Crystal  Symmetry  System  Method  Remark  Result
Cd₃SSe₂(010) surface  Cc  19.1 Å thick layer  r2SCAN+D3(BJ)-ATM+SOC  -  electron affinity 4.51 eV
Ti₄Ru(11-20) surface  R-3m  4.4 Å thick layer  vdW-DF  -  calculated band gap Eg 0.00 eV
CaZn₃Ga(100) surface  I4mm  6.3 Å thick layer  DFT (PBEsol)  -  density of states within about 0.2 eV of the Fermi energy 0.568 states/eV per atom
PaO₂ (protactinium dioxide)  Fm-3m  (111) surface plane, 12.5 Å thick layer  MS-PBEl  -  work function Φ 2.31 eV
BaFe₂Si₂(101) surface  I4/mmm  7.6 Å thick layer  DFT-LDA  doubtful: the result may owe much to the strain of another method's geometry  net spin moment 0.71 μ_B/atom
Sr4Au3Bi  I4/mmm  neutral Au vacancy (8-fold site), 32-atom cell  r2SCAN meta-GGA  -  density of states within about 0.4 eV of the Fermi energy 0.503 states/eV per atom
BiSBr (bismuth sulfobromide)  P2₁/m  neutral Li interstitial, pure-element reservoirs, 24-atom supercell  HSE06+D3(BJ)  doubtful: it includes the strain energy of another functional's geometry  E_f -1.23 eV
Ga2Al3As5  C2  neutral As-on-Al antisite (site 2 of 2), 40-atom cell  PBE0  doubtful  calculated widest DOS gap near the Fermi level EF 1.510 eV
Sr8AuP5  I-4  neutral P vacancy (site 1 of 2), 28-atom cell, from the pure elements  r2SCAN meta-GGA  -  E_f 3.47 eV
NbMo  Fd-3m  (111) surface, 11.1 Å film  HSE06 hybrid DFT  -  work function Φ 3.88 eV
Ge₃Bi₂S₆  R3m  neutral Bi self-interstitial, pure-element reservoirs, 33-atom supercell  rVV10  -  E_f 0.71 eV
Sr₁₂Ag₂MgIn  Cmmm  -  MACE-MPA-0 (machine-learned potential)  -  E_form -0.12 eV/atom